formula; symmetry; system; functional; remark; result
Si3Ge (P-4m2) with Te on 3.12% of the Ge sites (3.8×10²⁰ cm⁻³); -; ordered alloy, periodic array of neutral dopants, at the undoped r2SCAN lattice, no spin-orbit coupling; r²SCAN; "not checked against measurements; the sampled k-points may miss some valleys"; Fermi level above the conduction band edge (undoped host with as many electrons in jellium) 0.398 eV
α-PbO2-type TiO2 with 4 P for Ti and 1 Ti vacancy in 16 formula units; -; relaxed to zero stress, lowest-energy configuration sampled, SG P1; r2SCAN+rVV10; "not checked against measurements; the α-PbO2-type cell is partly reconstructed; the α-PbO2-type cell's phonons weren't tested"; "mean bond length of Ti 1.915 Å; effective coordination number of Ti 5; mean bond length of P 1.539 Å; effective coordination number of P 4"
AsH₃ adsorbed on germanium (100)-(2×1) with one OH and one H on every dimer, the OH groups lined up on the same side of the row; -; molecular adsorbate, areal density 0.78 nm⁻²; r2SCAN+rVV10; -; "shortest nonbonded distance from adsorbate As to surface H 2.57 Å; largest change in As-H bond length on adsorption -0.008 Å"
an O vacancy near the interface of orthorhombic HfO2(100) on amorphous SiO2; -; 5.0 Å into the amorphous SiO2 from interface 1, total charge 0, reaction: Si-Si + H2O → Si-OH + H-Si; HSE06 + transition-state theory with a kT/h prefactor; "one path at one site in one model; may include a change elsewhere in the stack; the start differs between HSE06 and r2SCAN; not checked against measurements"; "log10 of the zero-point-corrected forward rate per second (at 125 °C) -4.1; log10 of the zero-point-corrected forward rate per second (at 400 °C) 3.1"
La₂O₃ glass; -; reaction La-O + H2 → La-H + H-O of one molecule with one La-O bond, for one 2.44 Å bond chosen for a low-energy transition state, attacked La bonded to 6 O, leaving O bonded to 4 La at 90°, 119° and 137° to that bond; transition-state theory on r2SCAN+rVV10; "not checked against measurements; a learned potential made the glass; may be several orders of magnitude too high; the search is unsure in glasses with a metal; the attacked bond doesn't fully break; no tunnelling or back reaction"; "log10 of the rate constant in s⁻¹ (once the molecule is beside the bond, 25 °C) 12.2; log10 of the rate per bond in s⁻¹ (in equilibrium with the gas at 1 bar, 25 °C) 4.1"
pristine Mo(110) slab; -; band of the C-H stretch of CH bonded to two C and Mo (one mode per cell) at the reacting site before the step C5H5* → C5H4* + H* (earlier: Cp is adsorbed alone), A_cell = 1.1 nm²; r2SCAN+rVV10; such values missed their lab check in r2SCAN+rVV10; "harmonic wavenumber 3199 cm-1; anharmonic wavenumber (Morse estimate) 3070 cm-1; harmonic wavenumber with D in place of H 2367 cm-1"
one P atom on free-standing monolayer h-BN with a single B vacancy whose 3 rim atoms are replaced by O; -; -; r2SCAN+rVV10; "r2SCAN+rVV10 missed the one such barrier measured; bonds of the sheet break open"; "energy relative to the free atom (at the transition state for passing through) 2.17 eV; energy relative to an adatom on the pristine sheet (at the transition state for passing through) 2.31 eV"
H₂ on Ru(0001) with 5.9 preadsorbed CO per nm²; -; lateral cell area: 1.02 nm²; r2SCAN+rVV10//rev-vdW-DF2; "the same calculation in rev-vdW-DF2 missed its lab check on clean surfaces; it may split as it lands"; change in adsorption energy from the clean surface (positive if weaker) 0.06 eV
MgZnO₂(Pmc21):Nb_Mg 12.5%, 2.6×10²¹ cm⁻³; -; chemically ordered alloy, periodic neutral impurities, r2SCAN lattice of the undoped host, spin-orbit coupling neglected; TASK on r2SCAN geometries; not checked against measurements; "band velocity relative to the undoped band's (corrected for the array's band folding, at the Fermi surface) 0.98; spectral weight kept by the unfolded band (at the Fermi surface) 95 %; share of the band on Nb (at the Fermi surface) 3.7 %; share of the band on the replaced atom before doping (at the Fermi surface) 0.8 %"
ordered Hf₀.₅Zr₀.₅O₂; Pc; W-for-Hf substitution paired with a Zr-site vacancy, polar orthorhombic phase, Hf and Zr in alternate (001) planes, charge -1, spin 1/2, about C1 symmetry, nucleus: O with 1 Hf at 2.12 Å, 1 Zr at 2.13 Å and 1 O at 2.22 Å, with the most spin; r2SCAN on HSE06 geometries; this charge is never the stable one; "quadrupole coupling eQVzz/h of ¹⁷O -12.8 MHz; net spin on the atom (in its Voronoi cell) 0.778 electrons"
Ta₃N₅ glass; -; reaction Ta-N + HCl → Ta-Cl + H-N of one molecule with one Ta-N bond, for one 2.04 Å bond chosen as representative, with 5 N around the Ta under attack and 4 Ta around the leaving N, at 97°, 98° and 140° to the bond; r2SCAN+rVV10; "this method missed its lab check on reaction energies; a learned potential made the glass; other bonds change too; the search is unsure in glasses with a metal; the molecule splits at another bond first; the attacked bond doesn't fully break"; reaction energy (from the free gas and the empty glass, negative if favourable) 1.35 eV
adsorbed Ni 2-mer on O-modified W(110) (2×1 adlayer, θ = 1/2, threefold-coordinated sites); -; lowest-energy 2D structure, lying flat; r2SCAN+rVV10; -; "shortest Ni-Ni distance within the cluster 2.52 Å; shortest distance to a surface W atom 2.35 Å; net Bader charge on the cluster -0.35 e; net Hirshfeld spin moment on the cluster 0.0 μB; adhesion energy against the free cluster frozen in this shape (positive if bound) 6.33 eV"
GaN; -; Mg-for-Ga substitution paired with a Zn-for-Ga substitution, charge 0, spin 1, about Cs symmetry, nucleus: Ga with 4 N at 1.92 to 1.95 Å, 1.92 Å from the atom with the most spin, mean of 2 alike; DD-PBE0 on HSE06 geometries; "probably depends on the cell's size; the isotropic part lacks core polarization"; "isotropic ⁶⁹Ga hyperfine coupling a -49.5 MHz; axial ⁶⁹Ga hyperfine coupling b (A∥ = a + 2b) -0.48 MHz"
rutile O₂Ti; P4₂/mnm; Rh-for-Ti substitution, charge +2, spin 3/2, about C2 symmetry, nucleus: O with 3 Ti at 1.95 to 1.98 Å, 3.53 Å from the atom with the most spin, mean of 4 alike; HSE; the ground state is unsure; "principal ¹⁷O hyperfine value (smallest in size) 0.10 MHz; principal ¹⁷O hyperfine value (middle in size) -0.59 MHz; principal ¹⁷O hyperfine value (largest in size) -2.62 MHz; core-polarization part of the isotropic ¹⁷O hyperfine coupling 0.83 MHz"
N₂OSi₂; Cmc2₁; interstitial Mo diffusion, path: the lowest for long-range travel along one line, charge +2; HSE; "a rival form or path lies close; the supercell may bias an open shell's anisotropy; not checked against measurements"; "lowest principal value of the saddle's elastic dipole less the ground state's orientation average (positive if it expands the crystal) -3.7 eV; middle principal value of the saddle's elastic dipole less the ground state's orientation average (positive if it expands the crystal) 0.5 eV; highest principal value of the saddle's elastic dipole less the ground state's orientation average (positive if it expands the crystal) 2.7 eV"
CdTe; -; P-for-Te substitution paired with a P-for-Te substitution, charge +1, C2v symmetry, local vibrational mode: the 3rd highest of 5, shared by the defect's P and P; r²SCAN; -; "harmonic wavenumber 250 cm-1; harmonic wavenumber (64-site cell, one k-point) 250 cm-1"